Q: What does HSE06 give for a defect pair of F on the O site and Y on the Sn site (FO–YSn) in α-tin monoxide (P4/nmm) (remark: F_O–Y_Sn(+2) has rearranged away from the named sites; F_O–Y_Sn(0) has rearranged away from the named sites)?
A: The (2+/0) level's depth below the conduction band minimum is 0.34 eV.

Task: estimate the r2SCAN with HSE06 band edges result for V on Te's site in BaTe4O9 (C2/c) (site 8f at 0.11 0.17 0.28).
Answer: unpaired electron count at charge -1 0.00

Q: What does r2SCAN give for the 193Ir Mössbauer spectrum of FeIr2Cu (C2/m)?
A: The Ir quadrupole splitting is 0.75 mm/s, the Vzz(Ir) is 4.67 ×10²¹ V/m² and the η of the EFG at Ir is 0.52.

Q: What does r2SCAN+rVV10 give for AuBa2 (C2/m)?
A: The net spin moment is 0.0 μB per atom.

Q: What does r2SCAN + SOC give for CuGa2Ir4Ni (P4/mmm)?
A: The magneto-crystalline anisotropy energy density K_MCA is 0.86 MJ/m³, the magnetocrystalline anisotropy energy is 0.57 meV per magnetic atom, the μ₀H_a is 9.0 T, the magnetic hardness parameter √(K/(μ₀M_s²)) is 4.31 and the upper limit of the energy product is 12 kJ/m³.

Q: What does r2SCAN give for the 197Au Mössbauer spectrum of TlAg2AuF8 (P-1)?
A: The Au quadrupole splitting is -1.25 mm/s, the Vzz(Au) is -11.7 ×10²¹ V/m² and the η of the EFG at Au is 0.26.

Task: estimate the r2SCAN result for Rb2MgFeH6 (P-3m1) (at 300 K).
Answer: anharmonic linewidth/frequency (heat-capacity-weighted, %) 2.2

Q: What does r2SCAN give for the 197Au Mössbauer parameters of AuMg2Sn (P4/mmm)?
A: The Au quadrupole splitting is 1.03 mm/s, the Vzz(Au) is 9.68 ×10²¹ V/m² and the η of the EFG at Au is 0.00.

Task: estimate the r2SCAN result for CuSb (Cmcm).
Answer: light transmittance τv of a 10 nm layer 32 %

Q: What does r2SCAN+rVV10 give for a film of bismuth oxytelluride (101) on rhombohedral indium monoselenide (0001)?
A: The interface dipole potential is -0.24 eV.

Q: What does r2SCAN give for the 197Au Mössbauer parameters of AuCa2Ga3Pt4 (P-4m2)?
A: The Au quadrupole splitting is -0.33 mm/s, the Vzz(Au) is -3.09 ×10²¹ V/m² and the η of the EFG at Au is 0.00.

Q: What does r2SCAN+rVV10 give for Rb2TcS3 (C2/m)?
A: The mh at 8° to the (100) plane normal is 1.6 mₑ and the hole effective mass at 8° from the c axis is 31 mₑ.

Task: estimate the r2SCAN+U+rVV10 result for CsHg2TiI8 (P-1).
Answer: absolute value of eQV_zz/h at the mercury nucleus 222 MHz and max. NQR freq. (Hg) 125 MHz

Q: What does r2SCAN give for O6Rb5U (C2/m)?
A: The volume per atom is 21 A^3/atom.

Task: estimate the r2SCAN + SOC result for CuMn2Zr3 (P4/mmm).
Answer: orbital moment of Mn for c-axis magnetisation -0.008 Bohr magnetons and orbital magnetic moment of manganese with spins along the a axis -0.001 Bohr magnetons

Task: estimate the r2SCAN result for scheelite-type sodium perrhenate (evaluated at temperature T = 300 K).
Answer: 90% thermal conductivity accumulation frequency at 100 nm grain size 901 cm^-1

Q: What does r2SCAN give for Ag2AsCuS4 (I-4)?
A: The root-mean-square displacement of silver along the c axis at 298 K is 0.189 Å, the rms displacement of Ag perpendicular to c at 298 K is 0.186 Å, the root-mean-square displacement of copper along the c axis at 298 K is 0.136 Å, the rms displacement of Cu perpendicular to c at 298 K is 0.155 Å, the root-mean-square displacement of arsenic along the c axis at 298 K is 0.097 Å and the rms displacement of As perpendicular to c at 298 K is 0.097 Å.

Task: estimate the r2SCAN result for Cl8LiV3 (R-3m).
Answer: Curie temp. 21 K, MFA critical temperature Tc 29 K, Weiss temperature 29 K, energy width of the spin-wave spectrum 9.0 meV, stiffness constant D in the magnon dispersion E = Dq² 20 meV Å² and exchange stiffness parameter 0.25 pJ/m

Task: estimate the r2SCAN+rVV10 result for BrCl5Cs2Ir (I4mm).
Answer: absolute value of eQV_zz/h at the iridium nucleus 681 MHz, max. NQR freq. (Ir) 350 MHz and η of the EFG at Br 0.29

Q: What does HSE06 + SOC give for electron transport in half-Heusler CoSnV?
A: The Seebeck coefficient (1e+18 cm⁻³ doping, 900 K) is -643 μV K⁻¹, the Seebeck coefficient (1e+19 cm⁻³ doping, 900 K) is -581 μV K⁻¹, the Seebeck coefficient (1e+20 cm⁻³ doping, 900 K) is -386 μV K⁻¹ and the Seebeck coefficient (1e+21 cm⁻³ doping, 900 K) is -200 μV K⁻¹.

Task: estimate the r2SCAN result for the 193Ir Mössbauer parameters of BaGa4Ir (Pmma).
Answer: Ir quadrupole splitting 0.79 mm/s, Vzz(Ir) 5.03 ×10²¹ V/m² and η of the EFG at Ir 0.34

Task: estimate the r2SCAN result for alpha-strontium phosphate (R-3m) (evaluated at temperature T = 300 K).
Answer: 4ph percentage of the scattering rate of heat-carrying modes 22 and tunnelling contribution as a percentage of thermal conductivity 16

Q: What does r2SCAN+rVV10 and r2SCAN give for Ba5In4S7Te4 (Imm2)?
A: The Frohlich coupling strength for holes is 2.78 and the E_bind of the hole polaron is 64 meV.

Q: What does r2SCAN + SOC give for KSe3 (C2) (remark: The undoped crystal's own electrons and holes change the coefficient by 10 μV/K or more up to 10¹⁸ per cm³ at 600 K and up to 10¹⁹ at 900 K, and the second set's often at heavier doping and lower temperature too. Those values, of which some even have their sign reversed, hang on the gap, and on giving electrons and holes the same relaxation time. r2SCAN usually makes a gap too narrow. HSE06 gives these bands a gap of 1.12 eV)?
A: The undoped Seebeck coefficient α at 600 K (scattering rate ∝ DOS) is -9 μV K⁻¹.

Q: What does r2SCAN give for SrPtWO6 (P312)?
A: The single-axis rms displacement u_rms (Sr, 298 K) is 0.092 Å, the single-axis rms displacement u_rms (Pt, 298 K) is 0.068 Å, the single-axis rms displacement u_rms (W, 298 K) is 0.073 Å and the single-axis rms displacement u_rms (O, 298 K) is 0.094 Å.

Experiment gives MgY (Pm-3m) a bulk modulus of 42 GPa (Voigt average from measured stiffnesses).
Task: estimate the vdW-DF-cx result for CsCl-type MgY.
Answer: bulk modulus 41 GPa

Task: estimate the r2SCAN result for Ga2Hf6Ir (P-62m).
Answer: Vzz(Ir) 50.4 ×10²¹ V/m², η of the EFG at Ir 0.00, absolute value of eQV_zz/h at the iridium nucleus 995 MHz and max. NQR freq. (Ir) 498 MHz

Q: What does r2SCAN + SOC give for AuCrS2 (R3m)?
A: The orbital moment of Cr for c-axis magnetisation is -0.017 Bohr magnetons.

Task: estimate the r2SCAN with HSE06 band edges result for F on S's site in La5O2NS4 (C2/m) (site 4i at 0.34 0 0.76) (remark: further charges may be stable).
Answer: (+/0) level relative to the valence band maximum 2.23 eV

Q: What does r2SCAN+rVV10 give for GeOSe (P21/c) (evaluated at temperature T = 300 K)?
A: The 4ph percentage of the scattering rate of heat-carrying modes is 16 and the tunnelling contribution as a percentage of thermal conductivity is 6.

Task: estimate the r2SCAN + SOC result for hexagonal Laves phase Be2Fe.
Answer: orbital moment of Fe for c-axis magnetisation 0.054 Bohr magnetons and orbital magnetic moment of iron with spins along the a axis 0.055 Bohr magnetons

Q: What does r2SCAN+rVV10 give for AgAuTe2Tl2 (P-6m2)?
A: The Vzz(Au) is 31.9 ×10²¹ V/m² and the η of the EFG at Au is 0.00.